DFT results

Task: estimate the DFT-HSE06 result for substitutional Zn on the Al site in aluminum nitride (charge +1, spin 1, about Cs symmetry, nucleus: Al with 4 N at 1.88 to 1.89 Å, 3.74 Å from the atom with the most spin, mean of 2 alike) (remark: the isotropic part lacks core polarization).
Answer: isotropic hyperfine parameter a for ²⁷Al -4.44 MHz and ²⁷Al anisotropic hyperfine constant b (A∥ = a + 2b) 0.79 MHz